At the transition-state theory on HSE06-D3(BJ)//r2SCAN+rVV10 level, the reaction O-H* + HfCp(OMe)3 → O-Hf(OMe)3* + CpH (HfCp(OMe)3 = (cyclopentadienyl)trimethoxohafnium) at a full inhibitor layer of acetic acid (bound by AcOH + OH* → C2H3O2* + H2O; 6.7 per nm²), less one molecule per cell, on amorphous HfO2 with 6.7 OH/nm² (10 Pa gas pressure, 1.19 nm² cell) (remark: not checked against measurements; a surface atom is drawn up, over an unknown barrier; an unconfirmed saddle; one patch of a glass that a learned potential made; with estimated vibrations) shows a log10 of the net rate per site in s⁻¹, ignoring competing reactions (150 °C) of -18.7, a log10 of the net rate per site in s⁻¹, ignoring competing reactions (250 °C) of -16.5 and a log10 of the net rate per site in s⁻¹, ignoring competing reactions (350 °C) of -15.0.

At the transition-state theory on rev-vdW-DF2//r2SCAN+rVV10 level, the reaction O-[C3H9Si]* + NiCp2 → O-Ni(C5H5)* + [C3H9Si]C5H5 (NiCp2 = bis(cyclopentadienyl)nickel) at a full inhibitor layer of (dimethylamino)trimethylsilane (bound by SiMe3(NMe2) + H* → SiC3H9* + C2H7N; 0.7 per nm²) on methylated a-SiO2 (SiOCH model) with 2.8 Si-CH3 and 1.4 OH per nm² (10 Pa gas pressure, 1.45 nm² cell) (remark: not checked against measurements; an unconfirmed saddle; its electronic state is in doubt; one patch of a glass that a learned potential made; the separated products may be too high; the slab may have a lower form; with estimated vibrations) shows a log10 of the net rate per site in s⁻¹, ignoring competing reactions (150 °C) of -26.8, a log10 of the net rate per site in s⁻¹, ignoring competing reactions (250 °C) of -21.7 and a log10 of the net rate per site in s⁻¹, ignoring competing reactions (350 °C) of -18.2.